Simulation summary

Compound, System, Method, Remark, Result
tetragonal KNbO3(001) thin film (space group P4mm) with rhodium (001) top and bottom electrodes shorted together, "17 cation planes thick, ending in NbO2, fcc Rh strained to fit the film, abrupt single-domain model", r²SCAN+rVV10, not checked against measurements, "lowest eigenvalue of the in-plane strain tensor of the electrode matched to the film (tension positive) 4.6 %; higher principal misfit strain in the electrode fitted to the film (+ tensile, − compressive) 4.6 %"
adsorbate-free cubic-phase TaN(100) with structural distortion, "C atom (in C3H9Si; bonded to 3 H and Si; C-Si 1.92 Å) of reacted SiMe3(NHSiMe3) (split into C3H10NSi (on Ta) and C3H9Si (on Ta)), adsorbed at a surface density of 0.65 × 10¹⁴ per cm²", r²SCAN on r²SCAN+rVV10 geometries, "the thin slab distorts; the surface is metastable, as it has a lower form; other products may be lower", Bader effective charge of carbon in the ground state -0.65 e; Bader charge of C with the core hole (hole charge included) -1.39 e; Bader electron gain ΔN of the adsorbate in response to core ionization (overestimates the transferred charge) 0.49
α-cristobalite SiO2(101) surface with 4.9 single silanol groups per nm², "band of the O-H stretch of OH bonded to Si (the lower in wavenumber of 2 such; one mode per cell) at the reacting site before the step O-SiH2I* + H2O → O-SiH2(OH)* + HI (earlier: SiH2I2 binds at O-H and loses I as HI), lateral cell size 1.6 nm²", DFT (PBEsol), not checked against measurements, absolute IR intensity A per cell (E-field perpendicular to the surface) 180 km/mol
first transition state in the aqueous cleavage of the Ge-O bond of Ge(OH)3-OSiH3 (a cluster model of SiGe's oxide) by HCl, "3 further explicit waters, etchant at 1 mol/L, its parts already together, associative path; at this point: Ge-Cl forms", B3LYP-D4/C-PCM, -, r(Ge–O_leaving) 1.761 Å; imaginary frequency magnitude 80 cm^-1; internuclear distance of the nascent Ge–Cl bond 2.877 Å; angle θ between the incipient bond and the bond to the leaving group (LG) 86 °
"bare Si(100), with buckled dimers (p(2×2))", "C atom (bonded to H and 2 C; one of 2 alike) of intact adsorbed Pt(MeCp)Me3, coverage 0.85 per nm²", r²SCAN ΔSCF on r²SCAN+rVV10 geometries, "not checked against measurements; partly dissociated, with a bond stretched by over 18%; at best metastable, as a reacted form is lower; less sure, as electrons probably drifted into a level that the hole pulls down", "core-level C 1s binding-energy shift (relative to C bonded to H, 2 C and Pt in gaseous Pt(MeCp)Me3, 1.42, 1.43 and 2.33 Å from its heavy neighbours) -1.05 eV; final-state (screening) part of the C 1s shift (relative to C bonded to H, 2 C and Pt in gaseous Pt(MeCp)Me3, 1.42, 1.43 and 2.33 Å from its heavy neighbours) -1.65 eV"
F occupying an interstitial site at the (113) twin boundary of C54-structured TiSi2, "areal solute density 1.4 atoms/nm², lattice parameters ordered a < b < c", r²SCAN + Landauer transport, this method missed its lab check on pure metals' clean boundaries; may not be converged, change in specific resistance relative to the clean grain boundary 0.13 fΩ m²; areal resistance 1.80 fΩ m²; mean electron reflection probability 52.0 %; areal Landauer conductance 0.2883 ×10¹⁵ S/m²
ring-C6 adsorbed on Si-terminated Mo3Si(110), ring-C6: a ring of bare carbon atoms, RPBE//rev-vdW-DF2, the same calculation in rev-vdW-DF2 missed its lab check, formation energy relative to CH4(g) and H2(g) 13.06 eV
monoclinic hafnium dioxide, "point defect W_i, defect charge -3, electron spin 1/2, point symmetry ~C1", hybrid DFT (HSE06), this charge is never the stable one, spin population summed over all Hf atoms 0.22 electrons; spin population summed over all O atoms 0.33 electrons; spin population summed over all W atoms 0.45 electrons